{"formula": "Ni3Pd2Ga10(01-12) slab", "sg": "R-3m", "case": "nonmagnetic calculation", "xc": "r2SCAN meta-GGA", "surface energy [J/m²]": 1.08}